InSb-I, substitutional titanium impurity at the indium site (Ti_{In}), substitution level 1/16 by BEEF-vdW (remark: doubtful: the moment doesn't fit the electron count, so bands are partly filled on this k-mesh) → total magnetic moment per cell 0.750 Bohr magnetons, largest single-site spin moment (m_max) 0.748 Bohr magnetons
K2NiF4-type Ca2SiO4 (I4/mmm), Ni substituting for Ca, 25% Ni by PBEsol+DMFT → largest long-lived d-shell local moment in the paramagnetic state 1.894 Bohr magnetons, max. instantaneous d moment 1.925 Bohr magnetons
RbICl (Cmcm) by r2SCAN-L (remark: doubtful: it includes the strain energy of another functional's geometry) → alloy formation enthalpy from the I4/mmm parent compounds RbCl2 and RbI2 -15.29 meV atom⁻¹
SrAu4Sn (F-43m), substitutional potassium impurity at the strontium site (K_{Sr}), substitution level 1/4 by HSE06 (remark: doubtful: it includes the strain energy of another functional's geometry) → ΔE_sub 1.9 eV
SrAu2Cu (R-3m), substitutional silver impurity at the copper site (Ag_{Cu}), substitution level 1/8 by BEEF-vdW (remark: doubtful: it includes the strain energy of another functional's geometry) → ΔE_sub -0.1 eV
ScHfNi, film with its surfaces parallel to the (001) planes, approximately 8 Å thick, indexed in the ordered unit cell, with Lu on the outermost Sc sites by PBEsol → mean nearest-neighbour distance 2.514 angstrom, geometric thickness (center to center of the outermost atoms) 6.767 angstrom, substituent–host nearest-neighbor distance in the film 2.674 angstrom
Hf2Ga5(100) slab (P4/mbm), d_slab = 4.7 Å by PBEsol → surface formation energy 1.7 J/m2
Ba3AlN3 (P63/m) by PET-OMat-S (machine-learned potential) → V/N 24 Å^3/atom
tetragonal Cu2CdGeSe4, substitutional niobium impurity at the cadmium site (Nb_{Cd}), substitution level 1/4 by PBEsol → calculated E_gap (HOMO-LUMO) 0.000 eV
PtNiCu2Al6(010) slab (Cm), d_slab = 4.1 Å by LDA → N(E) within ~0.2 eV of E_F 0.488 states/eV per atom
LaY2Ni4Zn2 (C2/m), substitutional scandium impurity at the yttrium site (Sc_{Y}), substitution level 1/8 by HSE06 → ΔE_sub 0.0 eV
CaWO4 (C2/c), substitutional tantalum impurity at the tungsten site (Ta_{W}), substitution level 1/4 by r²SCAN → length of lattice vector a 7.425 angstrom, lattice constant b 11.26 angstrom, lattice constant c 5.250 angstrom, ⟨d⟩ from the doped site to its 4 NNs 1.868 angstrom, ΔV_atom/V_atom -0.272 %